DFT results

Task: estimate the LDA result for the (1 0 0) surface plane of SrAu2ZnSn intermetallic (space group I-4m2) (t_film = 6.6 Å).
Answer: calculated band gap Eg 0.00 eV

Q: What does r²SCAN give for La2YRhPd2Sn3 (space group Amm2)?
A: The calculated band gap Eg is 0.00 eV.